a Si dangling bond (backed by three Si) near the interface of SiO2 on Si(001), 0.7 Å into the Si from interface 2, total charge +1, reaction: Si-H → bare Si + H in a nearby bond by HSE06 (remark: one path at one site in one model; the products have a lower arrangement; this method missed its lab check) => final-state total energy relative to the neutral passivated site plus a hole at the Si valence-band top 1.82 eV